Calculated properties

transition-state theory on rev-vdW-DF2//r²SCAN+rVV10 (no better than guessing on published processes) predicts that the initial uptake of bis(ethylcyclopentadienyl)ruthenium after the inhibitor butanal (100 Pa; a layer with a one-molecule gap in each cell wherever it stays) on bare (100)-oriented TiN relative to amorphous Si3N4 with surface group densities of 4.3 nm⁻² for NH2 and 4.3 nm⁻² for NH (gas-phase precursor at a pressure of 10 Pa) (remark: this method missed its lab check on sticking probabilities; first steps on ideal surfaces, not a film's selectivity; one patch of a glass that a learned potential made; the slab has a lower form; this approach missed its lab check on selectivity; uptake on Si3N4 is rough; uptake on TiN(100) is rough) has a log10 of the uptake rate on TiN(100) over that on Si3N4 (150 °C) of -3.7, a log10 of the uptake rate on TiN(100) over that on Si3N4 (250 °C) of -2.9 and a log10 of the uptake rate on TiN(100) over that on Si3N4 (350 °C) of -2.3.